Crystal	Space group	System	Functional	Remark	Result
4H-SiC(0001), with one H on each top Si atom	-	etch step (*C)3Si• + CHF3(g) → (*C)3SiF + CHF2(g) (the dangling bond taking F from CHF3), 0.98 nm² cell	HSE06-D3(BJ)//r2SCAN+rVV10	not checked against measurements; on the hexagonally stacked one of this polytype's two terraces	adsorption energy before reaction (negative if bound) -0.14 eV; reaction energy (from the separated reactants to the separated products) -1.10 eV; reaction energy (from the separated reactants to the adsorbed products, before desorption) -1.24 eV; desorption energy of the gaseous product 0.14 eV
hydroxylated (101) surface of α-cristobalite SiO2, 4.9 OH nm⁻², all single silanols	-	reaction O-VOCl2* + NH3 → O-VOCl(NH2)* + HCl (co-reactant's ligand exchange; following O-H* + VOCl3 → O-VOCl2* + HCl; the grafted V is bonded to one O of the surface), surface supercell of 1.63 nm²	transition-state theory on ωB97M-V//r2SCAN+rVV10	r2SCAN+rVV10 missed its lab check on barriers; the products lie above the transition state	log10 of the rate of crossing the barrier in s⁻¹ (from the gas at 1 Torr, per free site, 100 °C) -2.2; log10 of the rate of crossing the barrier in s⁻¹ (from the gas at 1 Torr, per free site, 200 °C) -1.5; log10 of the rate of crossing the barrier in s⁻¹ (from the gas at 1 Torr, per free site, 300 °C) -1.0; log10 of the rate of crossing the barrier in s⁻¹ (from the gas at 1 Torr, per free site, 400 °C) -0.6; log10 of the rate constant of crossing the barrier in s⁻¹ (from the adsorbed state, 100 °C) -0.8; log10 of the rate constant of crossing the barrier in s⁻¹ (from the adsorbed state, 200 °C) 2.0
CoCl on Al/Co-terminated CoAl(110) with 17.6 preadsorbed Co atoms per nm²	-	A = 0.91 nm²	RPBE//rev-vdW-DF2	the same calculation in rev-vdW-DF2 missed its lab check on clean surfaces; may include the slab's own magnetism; an adsorbed state may be short-lived	formation energy (against Co(s), HCl(g) and H2(g)) -0.43 eV
a-In–Ga–Zn–O with cation ratio In:Ga:Zn = 3:2:1	-	Ga atom (bonded to 5 O; to 4 O without the defect; 3.94 Å from the defect) at an O vacancy (charge +2; the missing O was bonded to 3 In and 1 Ga; nearest metals In at 2.3 Å, In at 2.4 Å, Ga at 2.4 Å, In at 2.5 Å and Ga at 3.7 Å)	LAK on r2SCAN geometries	such values missed their lab check; a learned potential made the glass	quadrupole coupling C_Q of ⁷¹Ga -7.7 MHz
gaseous SbCl2(OiPr)	-	name: dichloro(isopropoxo)antimony	ωB97X-D3(BJ)	-	Hirshfeld charge on the Sb atom 0.54 e; Hirshfeld charge on each Cl atom -0.19 e; Hirshfeld charge on the isopropoxo ligand -0.17 e
amorphous Ga2O3	-	Ga atom (with a share of the trapped electrons; neighbours O at 1.91, 1.93 and 2.02 Å; nearest metal Ga at 2.40 Å; 1.63 Å from the defect) at an O vacancy holding one H (charge -1; as H on metal; the missing O was bonded to 3 Ga; nearest metals Ga at 1.6 Å, Ga at 1.9 Å, Ga at 2.1 Å, Ga at 3.2 Å and Ga at 3.4 Å)	r2SCAN ΔSCF	not checked against measurements; a learned potential made the glass; metals trap two of the electrons; without the cell's charged background, about 0.2 eV higher per unit of positive charge	core-level Ga 2p binding-energy shift (relative to its element's mean in the defect-free film) -0.39 eV
Cl transfer from adsorbed SiCl3CH3 to the Mo/Si-terminated tetragonal MoSi2(110) surface to give SiCl2CH3* and Cl*	-	-	rev-vdW-DF2	this method missed its lab check; the saddle has no imaginary mode on a rigid slab	activation barrier from the adsorbed reactant 0.42 eV; energy of the transition state relative to the gas-phase reactant -1.29 eV
oxidation of the Ge–Ge bond in the germanium cluster model Ge(GeH3)(OH)2–GeH3 by peracetic acid in aqueous solution	-	extra explicit H2O: 3, etchant: 1 mol/L, reaction type: multistep oxidation	ωB97M-V/SMD//B3LYP-D4	this method missed its lab check; probably too high, as this functional overestimates saddles with a long O-O bond	Gibbs energy of the second transition state relative to the separated reactants (2 Ge-O bonds form, Ge-Ge breaks and O-O breaks, 25 °C) 102.5 kJ/mol
a-HfO2 on a-Al2O3	-	Hf atom (bonded to 6 O at 2.05 to 2.27 Å and 1 F at 2.12 Å; bonded to the added F; 1.5 Å into the amorphous HfO2 from the interface) at an O vacancy with added F (charge +1; 0.1 Å into the amorphous Al2O3 from the interface) in a stack	PBEsol ΔSCF on HSE06 geometries	atoms' shifts narrowly missed their lab check; one small model of the interface; includes a wider rearrangement of the stack; atoms move off their sites; the frozen core made Hf's shifts 21% too large in test molecules	core-level Hf 4f binding-energy shift (relative to the mean line inside the amorphous HfO2 without the defect) 0.49 eV; initial-state part of the Hf 4f shift (relative to the mean line inside the amorphous HfO2 without the defect) 0.39 eV; final-state (screening) part of the Hf 4f shift (relative to the mean line inside the amorphous HfO2 without the defect) 0.10 eV
Sb2Te3	-	recoiling Sb atom, tetradymite structure, bonded to 6 Te, 140-atom cell at 0 K, at r2SCAN+rVV10's lattice, kicked along [-1 0.13 0.87 0.07], 18° from pointing at a bonded neighbour, on a line that passes 0.9 Å from the Te atom 2.8 Å ahead, one trajectory after a recoil of 32.6 eV	r2SCAN	not checked against measurements	potential energy over the perfect crystal's (at the trajectory's highest frame) 18.96 eV
O_i near the a-HfO2/a-InGa3Zn2O8 interface	-	d = 1.0 Å from interface 2 (a-InGa3Zn2O8 side), Hf_1In_1O_2 neighbour shell at q = +2, Hf_2In_1 at q = -2	HISS	one site in one model; the defect moves or rebonds away from this site; not converged with the cell's size; the same calculation in HSE06 missed its lab check	transition level above valence band of amorphous InGa3Zn2O8 (0/-2) 2.71 eV
LaF3(0001) facet	-	ligand transfer F* + AlCl(CH3)2 → Cl* + AlF(CH3)2, which hands Cl to a top La atom (originally bonded to 9 F; already with 1 Cl in place of as many F), cell area 1.33 nm²	r2SCAN+rVV10	other bonds change too; the ligand ends on another atom	Cl-La distance in the product between the atoms that were meant to bond 4.96 Å
CN4Si2	Aea2	Rh_C center	r2SCAN	this charge state isn't settled	Bader charge of the Rh atom (defect charge 0) 0.98 e; Bader charge of the Rh atom (defect charge -1) 0.93 e
TaN	P6̄2m, No. 189	gold substitutional on nitrogen	PBEsol on r2SCAN geometries	not checked against measurements; may not be converged with the cell's size	solution energy (against bulk Au and N2) 9.43 eV
wurtzite GaN	P63mc	Cd on Ga's site next to Cd on Ga's site, charge +1, spin 3/2, about C1 symmetry, nucleus: Ga with 4 N at 1.90 to 1.96 Å, 4.09 Å from the atom with the most spin	r2SCAN on HSE06 geometries	the isotropic part lacks core polarization; in a test radical the isotropic part was over 25% off the all-electron value	isotropic ⁶⁹Ga hyperfine coupling a -32.4 MHz; axial ⁶⁹Ga hyperfine coupling b (A∥ = a + 2b) 0.68 MHz
ZrO2:(Mg,Ta) in the polar Pca2₁ phase, on 6.25% and 12.5% of cation sites respectively	-	0 GPa, Zr26Ta4Mg2O64 quasirandom supercell, single configuration, single domain, 1-axis on the long axis, 3-axis on the polarization vector as defined from cubic fluorite	r2SCAN	not checked against measurements	elastic constant C44 80 GPa; elastic constant C55 73 GPa; elastic constant C66 111 GPa